With DFT (LDA), we obtain for SnWO5 [I4mm] (remark: doubtful) a mean distance to the nearest neighbour of 1.851 Å, a lattice constant a of 5.269 Å and a lattice constant c of 9.255 Å.
Calculations on tetragonal PbTiO3 [P4mm] (+2.4% uniaxial strain along [110], other dimensions held) with DFT-PBEsol yield a mean distance to the nearest neighbour of 2.005 Å, a shortest distance from O to its first shell of neighbours of 1.768 Å and a longest distance from O to its first shell of neighbours of 1.991 Å.
Calculations on Al8Te2Se5S [Pm] (at the lattice parameters of Ga8Te2Se5S) with PBE+D3(BJ) yield a mean distance to the nearest neighbour of 2.466 Å and a mean distance from the Al site to its 4 nearest neighbours of 2.512 Å.
Calculations on ordered AlP0.8Sb0.2 [Imm2] (at the lattice parameters of Ga5P4Sb) with DFT-PBE yield a mean distance to the nearest neighbour of 2.412 Å and a mean distance from the Al site to its 4 nearest neighbours of 2.447 Å.
With DFT-PBEsol, we obtain for Sr4MoFe3O12 [P4/mmm] (+3% [100] uniaxial strain, lateral dimensions fixed) a mean distance to the nearest neighbour of 2.073 Å, a shortest distance from Mo to its first shell of neighbours of 1.915 Å and a longest distance from Mo to its first shell of neighbours of 1.917 Å.
Calculations on MgCdZn4S6 [R3m] (+1% biaxial strain in the (11-20) plane, other dimensions held) with DFT (LDA) yield a mean distance to the nearest neighbour of 2.335 Å, a shortest distance from S to its first shell of neighbours of 2.304 Å and a longest distance from S to its first shell of neighbours of 2.504 Å.
With rev-vdW-DF2, we obtain for MgGe2TiTe5 [P3m1] (shear strain of +1.5% between the [1-100] and [0001] directions) a mean distance to the nearest neighbour of 2.808 Å, a shortest distance from Ge to its first shell of neighbours of 2.825 Å and a longest distance from Ge to its first shell of neighbours of 3.193 Å.
With r2SCAN+D3(BJ), we obtain for ordered Hf0.5Ti0.5Se2 [P-3m1] (+3% [11-20] uniaxial strain, lateral dimensions fixed) a mean distance to the nearest neighbour of 2.605 Å, a shortest distance from Se to its first shell of neighbours of 2.568 Å and a longest distance from Se to its first shell of neighbours of 2.662 Å.
Calculations on LaScFe4 [F-43m] (+3% [001] uniaxial strain, lateral dimensions fixed) with DFT-PBEsol yield a mean distance to the nearest neighbour of 2.640 Å, a shortest distance from Fe to its first shell of neighbours of 2.487 Å and a longest distance from Fe to its first shell of neighbours of 2.559 Å.
With DFT-PBEsol, we obtain for NbWO5 [Amm2] (+2.4% equibiaxial strain in (001), other strain components zero) a mean distance to the nearest neighbour of 1.944 Å, a shortest distance from Nb to its first shell of neighbours of 1.917 Å and a longest distance from Nb to its first shell of neighbours of 2.031 Å.
Calculations on a two-dimensional (2D) nanosheet of SiV2MoO10 (+3% in-plane uniaxial strain perpendicular to the shortest lattice vector) with DFT-PBEsol yield a mean distance to the nearest neighbour of 1.668 Å, a height between the outermost atoms of 5.961 Å, a shortest distance from Si to its first shell of neighbours of 1.662 Å, a longest distance from Si to its first shell of neighbours of 1.662 Å and a transverse strain in the plane of 0.360 %.
Calculations on Mo2CoNi2 [I4mm] (at the lattice parameters of Fe2CoNi2) with DFT-PBEsol yield a mean distance to the nearest neighbour of 2.375 Å and a mean distance from the Mo site to its 12 nearest neighbours of 2.588 Å.